Simulation summary

WRh2Al (P4/mmm) was studied in LDA, where its formation energy from the elements equals -0.64 eV per atom.

LiYPdPb (#216) was studied in LDA, where its formation energy from the elements equals -0.75 eV per atom.

Within HSE06+D3(BJ), Zr$_3$S$_2$Se$_2$Te$_2$ (#156) is found to have a formation energy from the elements of -1.48 eV per atom.

HgSc4As4S (R3m) was studied in r2SCAN+D3(BJ), where its formation energy from the elements equals -0.96 eV per atom.

CdZn3SeTe3 (Amm2) was studied in PBEsol+D3(BJ), where its formation energy from the elements equals -0.36 eV per atom.

ordered Rb$_{0.5}$Na$_{0.5}$MgSb (#99) was studied in WC (remark: doubtful: it includes the strain energy of another functional's geometry), where its formation energy from the elements equals -0.54 eV per atom.

Within r2SCAN+SOC, Ru$_3$Zn (#47) is found to have a formation energy from the elements of 0.11 eV per atom.

MgH2 (Pnma) was studied in HSE (remark: doubtful: it includes the strain energy of another functional's geometry), where its formation energy from the elements equals -0.14 eV per atom. Experimentally, MgH2 (rutile, P42/mnm) has a formation enthalpy of -75.3 kJ/mol.

CuAg$_2$C$_3$N$_3$S$_3$ (#8) was studied in GGA-PBEsol, where its formation energy from the elements equals 0.22 eV per atom.

Within r²SCAN, YN (#194) is found to have a formation energy from the elements of -1.87 eV per atom. When YN (cubic, Fm-3m) is measured, the formation enthalpy is -299.2 kJ/mol (298 K).

Within r²SCAN, MgTiPt2 (P4/mmm) is found to have a formation energy from the elements of -0.98 eV per atom.

Within PET-OMat-S (machine-learned potential), YCu$_2$Si$_2$ (#139) is found to have a formation energy from the elements of -0.60 eV per atom.

Within LAK, Mg3ZnS4 (P4/mmm) is found to have a formation energy from the elements of -1.41 eV per atom.

InGaAlAs$_3$ (#8) was studied in AM05, where its formation energy from the elements equals -0.33 eV per atom.

MgTaCu$_2$ (#123) was studied in r²SCAN, where its formation energy from the elements equals 0.05 eV per atom.

Within r²SCAN, CdSiF6 (Fm-3m) is found to have a formation energy from the elements of -3.06 eV per atom.

Within RPA@r2SCAN, Ti4Te3Se (C2) is found to have a formation energy from the elements of -0.83 eV per atom.

Within HSE, SrPd$_2$SiSb (#107) is found to have a formation energy from the elements of -0.86 eV per atom.

Within r²SCAN, ordered NbAs$_{0.4}$P$_{0.6}$ (#187) is found to have a formation energy from the elements of -0.98 eV per atom.

Within HSE, Hf$_4$O$_2$AsTe (#187) is found to have a formation energy from the elements of -1.32 eV per atom.

Within HSE, Ba$_2$AlTaO$_6$ (#225) is found to have a formation energy from the elements of -3.15 eV per atom.

Within LDA, MoW3S12 (P4) (remark: doubtful: it includes the strain energy of another functional's geometry) is found to have a formation energy from the elements of -0.43 eV per atom.

Within LDA, double perovskite Ba$_2$ScSbO$_6$ is found to have a formation energy from the elements of -3.13 eV per atom.

Ca$_2$PtBi$_3$ (#155) was studied in BEEF-vdW (remark: doubtful: this method may have relaxed the cell to another structure than the given one), where its formation energy from the elements equals -0.43 eV per atom.

ordered Mg$_{0.5}$Cd$_{0.5}$S (#166) was studied in PET-OMAD-S (machine-learned potential), where its formation energy from the elements equals -0.79 eV per atom.

Within PET-MAD-S 1.6+D3(BJ) (machine-learned potential), ordered Sn$_{0.2}$Si$_{0.8}$C (#119) is found to have a formation energy from the elements of -0.07 eV per atom.

Within LDA, SnSiC3 (R-3m) (remark: doubtful: it includes the strain energy of another functional's geometry) is found to have a formation energy from the elements of 0.84 eV per atom.

Within r²SCAN, tetragonal SrMoO$_4$ is found to have a formation energy from the elements of -2.81 eV per atom. As measured, it has a formation enthalpy of -369.8 kcal/mol (298 K).

Within LDA, TlAlMo$_2$O$_8$ (#164) (remark: doubtful: it includes the strain energy of another functional's geometry) is found to have a formation energy from the elements of -2.37 eV per atom.

Within r²SCAN, VWIrAu (#47) is found to have a formation energy from the elements of -0.04 eV per atom.

Within HSE, Sr$_2$InO$_3$F (#129) is found to have a formation energy from the elements of -2.60 eV per atom.

Sr2LaRuO6 (P-1) was studied in MS-B86bl (remark: not the ground state), where its formation energy from the elements equals -2.29 eV per atom.